{"compound": "diamond cubic Si", "space_group": "Fd-3m", "system": "Pt on Si's site next to Se on Si's site, charge 0, spin 1, about C3v symmetry, nucleus: Si with 4 Si at 2.36 Å, 5.94 Å from the atom with the most spin, mean of 6 alike", "method": "DD-PBE0 on HSE06 geometries", "remark": "the ground state is unsure; sensitive to the k-mesh", "net unpaired spin inside the atomic Voronoi polyhedron [electrons]": 0.036}
{"compound": "4H-SiC", "system": "defect pair of a C-on-Si antisite defect and vanadium replacing Si, 4H polytype, charge -1, spin 1, on the quasi-cubic site of Si and the quasi-cubic site of Si, about C1 symmetry, nucleus: V with 4 C at 2.01 to 2.05 Å, part of the defect and with the most spin", "method": "DFT-HSE06", "net unpaired spin inside the atomic Voronoi polyhedron [electrons]": 1.873, "site-projected net spin of s character (PAW sphere) [electrons]": 0.016, "spin-up minus spin-down p occupation in the atom's PAW sphere [electrons]": 0.008, "d-orbital spin population in the atom's PAW sphere [electrons]": 1.801}
{"compound": "monoclinic HfO₂", "system": "defect pair of Lu replacing Hf and W replacing Hf (Lu_Hf–W_Hf), charge 0, spin 1/2, about C1 symmetry, nucleus: Hf with 7 O at 2.04 to 2.23 Å, 3.41 Å from the atom with the most spin", "method": "r2SCAN on HSE06 geometries", "net unpaired spin inside the atomic Voronoi polyhedron [electrons]": 0.007}
{"compound": "ordered Hf₀.₅Zr₀.₅O₂", "space_group": "Pc, monoclinic", "system": "defect pair of Si replacing Hf and W replacing Hf (Si_Hf–W_Hf), polar orthorhombic phase, Hf and Zr in alternate (001) planes, charge -1, spin 3/2, about C1 symmetry, nucleus: Zr with 7 O at 2.06 to 2.30 Å, 3.34 Å from the atom with the most spin", "method": "DFT-HSE06", "net unpaired spin inside the atomic Voronoi polyhedron [electrons]": 0.012, "site-projected net spin of s character (PAW sphere) [electrons]": 0.004, "d-orbital spin population in the atom's PAW sphere [electrons]": 0.009}